Crystal & Symmetry & Case & Functional & Seebeck coefficient at 900 K and a carrier concentration of 1e+18 cm⁻³ [uV/K] & Seebeck coefficient at 900 K and a carrier concentration of 1e+19 cm⁻³ [uV/K] & Seebeck coefficient at 900 K and a carrier concentration of 1e+20 cm⁻³ [uV/K] & Seebeck coefficient at 900 K and a carrier concentration of 1e+21 cm⁻³ [uV/K] \\
\hline
Mg$_{3}$AsN & P4/mbm & p-type carriers & r2SCAN with spin–orbit coupling & 646 & 449 & 263 & 132 \\